DFT results

| formula | symmetry | theory | remark | result |
|---|---|---|---|---|
| monoclinic Ba₂Sr₂PdAu₂ | C2/m | r2SCAN meta-GGA | - | CIELAB lightness L* 75; redness (a*) -5; CIELAB b* 25; C*ab 25 |
| monoclinic Fe₂ZrI₈ | C2/m | r2SCAN+U+rVV10 | - | mean Bader charge on iron atoms 1.00 e; mean Bader charge on zirconium atoms 2.03 e; mean Bader charge on iodine atoms -0.50 e |
| monoclinic Sn(SO₄)₂ | P2₁/c | r2SCAN meta-GGA | - | elastic tensor component C44 8.6 GPa; elastic tensor component C55 34.4 GPa; elastic tensor component C66 37.1 GPa; elastic tensor component C15 -6.0 GPa; elastic tensor component C25 3.4 GPa; elastic tensor component C35 -5.7 GPa |
| orthorhombic TiV₃B₄ | Pmm2 | r2SCAN meta-GGA | - | unscreened Drude ħω_p 3.48 eV; minimum principal-axis bare plasma energy ħω_p,min 2.93 eV; lowest volume plasmon energy Ep 22.87 eV; solar absorptance of an opaque sample 45 %; fraction of daylight transmitted by a 10-nm-thick film 24 %; bandwidth of hyperbolic dispersion 0.00 eV |
| orthorhombic Mg₈Pd₂Pt | Immm | r2SCAN meta-GGA | - | density of states at the Fermi level with spin-orbit coupling 0.29 per eV per atom |
| orthorhombic La₂AgGa₃ | Fmmm | r2SCAN meta-GGA | - | CIELAB lightness L* 74; redness (a*) -1; CIELAB b* 2; C*ab 3 |
| monoclinic C₁₄H₂₆N₂O₈ | C2 | r2SCAN+rVV10 | - | elastic tensor component C11 58.9 GPa; elastic tensor component C12 12.9 GPa; elastic tensor component C13 17.2 GPa; elastic tensor component C22 26.8 GPa; elastic tensor component C23 13.1 GPa; elastic tensor component C33 37.4 GPa |
| orthorhombic K₄H₃Cl | Cmmm | r2SCAN+rVV10 shifted to the HSE06 gap | - | static index of refraction (electronic only) 1.57; ε_inf 2.47; index of refraction at 589 nm 1.61; long-wavelength refractive-index anisotropy 0.001; 589 nm birefringence 0.002; reciprocal dispersive power 23 |
| hexagonal Sc₃Ru₂PdSn₃ | P6̄2m | r2SCAN meta-GGA | - | shortest Pd–Sn distance 2.73 Å; shortest Ru–Sn distance 2.74 Å; shortest Sc–Ru distance 2.89 Å |
| triclinic C₈H₁₄Cl₂N₂O₂Pd | P1̄ | r2SCAN+rVV10 | - | VB1–VB2 splitting 0.07 eV |
| trigonal Ba₂RhBi₆ | P3̄m1 | r2SCAN+rVV10 | - | 5d-projected local density of states at the Fermi level per eV per barium atom 0.30; 4d-projected local density of states at the Fermi level per eV per rhodium atom 0.40; 6s-projected local density of states at the Fermi level per eV per bismuth atom 0.043; 6p-projected local density of states at the Fermi level per eV per bismuth atom 0.43 |
| Y2FeZnC | P4/mmm | r2SCAN meta-GGA | - | 4d-projected local density of states at the Fermi level per eV per yttrium atom 0.72; 3d-projected local density of states at the Fermi level per eV per iron atom 0.65; 3d-projected local density of states at the Fermi level per eV per zinc atom 0.011; 2p-projected local density of states at the Fermi level per eV per carbon atom 0.083 |
| orthorhombic TmPdAs | Pnma | r2SCAN meta-GGA | - | real permittivity ε′ at 633 nm 16; Im(ε) at 633 nm 18 |
| trigonal Ni₂ZnSi₂ | P3̄m1 | r2SCAN meta-GGA | - | main component Vzz of the EFG tensor at Ni 2.30 ×10²¹ V/m²; nickel electric field gradient (EFG) asymmetry parameter 0.00; absolute value of eQV_zz/h at the nickel nucleus 9.01 MHz; highest nuclear quadrupole resonance frequency of nickel 4.50 MHz; main component Vzz of the EFG tensor at Zn 8.80 ×10²¹ V/m²; zinc electric field gradient (EFG) asymmetry parameter 0.00 |
| skutterudite SrPt₄Ge₁₂ | - | r2SCAN meta-GGA | - | main component Vzz of the EFG tensor at Sr 0.00 ×10²¹ V/m²; main component Vzz of the EFG tensor at Ge 5.23 ×10²¹ V/m²; germanium electric field gradient (EFG) asymmetry parameter 0.08; absolute value of eQV_zz/h at the germanium nucleus 24.8 MHz; highest nuclear quadrupole resonance frequency of germanium 4.13 MHz |
| orthorhombic Na₃B₆O₁₀Cl | P2₁2₁2₁ | r2SCAN meta-GGA | - | conduction-band effective mass 0.59 mₑ |
| Rh2AuAl | P4/mmm | r2SCAN meta-GGA | - | reflectivity at 450 nm 58 %; reflectivity at 550 nm 56 %; reflectivity at 633 nm 57 %; reflectivity at 650 nm 57 % |
| tetragonal Li₃SrCuN₂ | I4₁md | HSE06 hybrid DFT | - | theoretical electronic band gap 1.3 eV |
| cubic MnRuIrSi | F4̄3m | r2SCAN meta-GGA | - | abs(m_spin) on Mn (SOC) 3.60 μB |
| triclinic ZnVO₃ | P1̄ | r2SCAN+U | - | elastic tensor component C45 11.4 GPa; elastic tensor component C46 -7.4 GPa; elastic tensor component C56 -8.4 GPa |
| tetragonal YScTa₂Ge₂ | P4mm | r2SCAN meta-GGA | - | magnetic polarization J 0.12 T; spin polarization at the Fermi level 33 % |
| Sr2GdMoO6 | P21/c | r2SCAN+U | - | θCW -3.6 K |
| tetragonal Pd₄P | I4₁/a | r2SCAN meta-GGA | - | electronic density of states at the Fermi level N(EF) 0.40 per eV per atom |
| Sr2CmRuO6 | P21/c | r2SCAN meta-GGA | - | cell volume per atom 14 Å3/atom |
| monoclinic Gd₃ONSe₂ | C2/m | r2SCAN meta-GGA | - | main component Vzz of the EFG tensor at O -1.60 ×10²¹ V/m²; oxygen electric field gradient (EFG) asymmetry parameter 0.71; absolute value of eQV_zz/h at the oxygen nucleus 0.992 MHz; highest nuclear quadrupole resonance frequency of oxygen 0.275 MHz; main component Vzz of the EFG tensor at N -1.65 ×10²¹ V/m²; nitrogen electric field gradient (EFG) asymmetry parameter 0.09 |
| orthorhombic Zn₂CrN₃ | Cmc2₁ | r2SCAN meta-GGA | - | absolute value of eQV_zz/h at the chromium nucleus 13.6 MHz; highest nuclear quadrupole resonance frequency of chromium 6.82 MHz |
| tetragonal Ti₂Pd₂Cu₂InAl | P4̄m2 | r2SCAN meta-GGA | - | cell volume per atom 15 Å3/atom |
| tetragonal LaPdAgAl₂ | P4/nmm | r2SCAN meta-GGA | metallic, and in good metals electrons carry most of the heat | Pugh's ratio B/G 3.09; longitudinal wave speed cL 4.41 km s⁻¹; transverse sound velocity 2.10 km s⁻¹; vm 2.36 km s⁻¹; ΘD 256 K; κL,min 0.64 W m-1 K-1 |
| orthorhombic La₃AuGe₃ | Imm2 | r2SCAN meta-GGA | - | K0 72 GPa |
| orthorhombic Y₂HgOsO₈ | Cmmm | r2SCAN meta-GGA | - | conduction-band effective mass 1.30 mₑ |
| C16H13NO6W | P-1 | r2SCAN+rVV10 | - | N 2p orbital occupancy per atom 2.8; normalized first moment of the occupied N 2p projected density of states about the VBM -5.54 eV; H 1s orbital occupancy per atom 0.7; normalized first moment of the occupied H 1s projected density of states about the VBM -5.83 eV; W 5d orbital occupancy per atom 5.1; normalized first moment of the occupied W 5d projected density of states about the VBM -2.14 eV |
| PuCuSbH | P3m1 | r2SCAN meta-GGA | - | cell volume per atom 18 Å3/atom |